{"compound": "formation of CH* and adsorbed atomic carbon from CHC* on ruthenium (0001) precovered with N at an areal density of 3.9 at./nm²", "system": "1.02 nm² cell", "method": "optB88-vdW//rev-vdW-DF2", "remark": "the same calculation in rev-vdW-DF2 missed its lab check on clean surfaces' barriers; the layer rearranges into a higher form than its reference, and a lower one may exist; the search may have missed a lower arrangement of the layer", "Ea from the adsorbed reactant [eV]": 1.21, "reverse Ea relative to isolated adsorbed products [eV]": 0.88, "ΔEa,app (covered − clean), with gas-phase reference states [eV]": 0.96}
{"compound": "*SiCl₃CH₃ → *SiCl₂CH₃ + *Cl over Mo(110)", "method": "RPBE//rev-vdW-DF2", "remark": "the saddle is mainly another motion than the bond's breaking; the reactant is unbound in this method, so this means little", "Ea from the adsorbed reactant [eV]": 0.44}
{"compound": "*CH₃CH(CH₂)OH → *CH₃C(CH₂)OH + *H over Rh(111)", "method": "optB88-vdW//rev-vdW-DF2", "remark": "the same calculation in rev-vdW-DF2 missed its lab check", "Ea from the adsorbed reactant [eV]": 0.72}